Task: estimate the r²SCAN result for intermetallic Nb$_5$Au$_2$ (I4/mmm).
Answer: density of states within about 0.2 eV of the Fermi energy 0.914 states/eV per atom

Task: estimate the r²SCAN result for TiMoTaC3 (P3m1) (-2% uniaxial strain along [0001]).
Answer: density of states within about 0.2 eV of the Fermi energy 0.387 states/eV per atom, strain energy 6.058 meV atom⁻¹ and longitudinal stress in uniaxial tension (+) or compression (−) -9.162 GPa

Q: What does r²SCAN give for intermetallic CoPtPd$_5$ (R3m)?
A: The density of states within about 0.2 eV of the Fermi energy is 1.218 states/eV per atom, the near-E$_F$ spin polarization is -41.81 % and the highest spin magnetic moment among all atomic sites is 2.254 μ_B.

Task: estimate the r²SCAN result for intermetallic Sc$_4$IrAu$_2$Zn (R$\bar{3}$m).
Answer: density of states within about 0.2 eV of the Fermi energy 0.628 states/eV per atom

Q: What does BLYP give for YSe (yttrium selenide) (F$\bar{4}$3m)?
A: The density of states within about 0.2 eV of the Fermi energy is 0.673 states/eV per atom, the average Fermi velocity is 4.713 10⁵ m/s, the G$_{VRH}$ is 9.22 GPa, the Young's modulus (Voigt–Reuss–Hill average) is 25.93 GPa, the relative energy (rocksalt phase = 0) is 263.5 meV atom⁻¹ and the VRH Poisson's ratio is 0.406.

Q: What does HSE give for epsilon-NNb?
A: The density of states within about 0.2 eV of the Fermi energy is 0.457 states/eV per atom.

Q: What does SG4 give for intermetallic Ni$_3$HgAl$_2$ (P4/mmm) (at the lattice parameters of Ni$_3$ZnAl$_2$)?
A: The density of states within about 0.2 eV of the Fermi energy is 0.429 states/eV per atom.

Q: What does GGA-PBEsol give for intermetallic Zr$_5$Ta (P$\bar{6}$2m)?
A: The density of states within about 0.2 eV of the Fermi energy is 1.358 states/eV per atom.

Task: estimate the LDA result for Ta$_2$HfVC$_3$ (tantalum hafnium vanadium carbide) (Cm).
Answer: density of states within about 0.2 eV of the Fermi energy 0.431 states/eV per atom

Q: What does r²SCAN give for CdRuNi$_2$C (cadmium ruthenium nickel carbide) (P4/mmm) (uniaxial ε_[100] = +4.5%, ε$_⊥$ = 0)?
A: The density of states within about 0.2 eV of the Fermi energy is 0.439 states/eV per atom and the longitudinal stress in uniaxial tension (+) or compression (−) is 12.18 GPa.

Task: estimate the LDA result for Ca$_2$Co$_3$As$_4$ (calcium cobalt arsenide) (P4mm).
Answer: density of states within about 0.2 eV of the Fermi energy 0.537 states/eV per atom, near-E$_F$ spin polarization 17.76 % and highest spin magnetic moment among all atomic sites 0.278 μ_B

Task: estimate the r²SCAN result for intermetallic AgCu$_5$ (P$\bar{6}$2m).
Answer: density of states within about 0.2 eV of the Fermi energy 0.298 states/eV per atom

Q: What does LDA (VWN) give for intermetallic MgPd$_2$Ag (Fm$\bar{3}$m)?
A: The density of states within about 0.2 eV of the Fermi energy is 0.202 states/eV per atom and the average Fermi velocity is 9.294 10⁵ m/s.

Task: estimate the OFR2 result for intermetallic Lu$_3$NiGa$_2$In$_3$ (P$\bar{6}$2m).
Answer: density of states within about 0.2 eV of the Fermi energy 0.268 states/eV per atom

Task: estimate the rSCAN result for CsNbCl$_3$ (cesium niobium chloride) (P6$_3$/mmc) (remark: doubtful: the k-mesh, or the interpolation on it, may be too coarse).
Answer: density of states within about 0.2 eV of the Fermi energy 0.078 states/eV per atom

Q: What does vdW-DF2 give for intermetallic Co$_4$Ni$_3$Pt (P2/m)?
A: The density of states within about 0.2 eV of the Fermi energy is 1.085 states/eV per atom, the near-E$_F$ spin polarization is -69.66 % and the highest spin magnetic moment among all atomic sites is 1.734 μ_B.